DFT results

We ran r2SCAN+U on Ti4O7 in P-1 and found that its Ti spin moment is 0.61 μB.

We ran SCAN on Na₂Ti₂As₂O in I4/mmm and found that its Ti spin moment is 0.49 μB.

When tetragonal TiRh is calculated with rev-vdW-DF2, the Ti spin moment is 0.00 μB.

When half-Heusler TiCoSb in F-43m is calculated with vdW-DF2, the Ti spin moment is 0.00 μB and the Co spin moment is 0.00 μB.